Y2MgCu9 (R-3m) by r2SCAN meta-GGA → formation energy -0.1 eV/atom
K2EuNb5O15 (Pbam) by r2SCAN meta-GGA → formation energy -2.9 eV/atom
Ti2Nb6Rh (C2/m) by r2SCAN meta-GGA → formation energy -0.1 eV/atom
RbLiPbBr4 (P21/m) by r2SCAN+rVV10 → formation energy -1.5 eV/atom
Ba4SbAsBr2 (P2/m) by r2SCAN+rVV10 → formation energy -1.8 eV/atom
KAgUS3 (P2_1/m) by r2SCAN+rVV10 → formation energy -1.4 eV/atom
YCuZnGa2 (I-4m2) by r2SCAN meta-GGA → formation energy -0.5 eV/atom
Y4PNS2 (P2/m) by r2SCAN meta-GGA → formation energy -2.1 eV/atom